Simulation summary

| Compound | Space group | Case | Method | Remark | Isotropic hyperfine parameter a for ³³S [MHz] | ³³S axial hyperfine coupling constant b (where A∥ = a + 2b) [MHz] |
|---|---|---|---|---|---|---|
| monoclinic hafnium oxide | P21/c, no. 14 | Ca_Hf–S_O complex, charge +1, spin 1/2, on the O site with 3 Hf at a mean 2.08 Å, about C1 symmetry, nucleus: S with 1 O at 1.64 Å, 2 Hf at 2.50 to 2.60 Å and 1 Ca at 2.68 Å, part of the defect and with the most spin | PBEsol on HSE06 geometries | this charge is never the stable one; the isotropic part lacks core polarization | 159 | 46.2 |
| cubic diamond (carbon) | - | N_C–S_C complex, charge 0, spin 1/2, about Cs symmetry, nucleus: S with 3 C at 1.67 to 1.77 Å, part of the defect and with the most spin | DD-PBE0 on HSE06 geometries | this charge is never the stable one; the isotropic part lacks core polarization | 2.45 | 21.3 |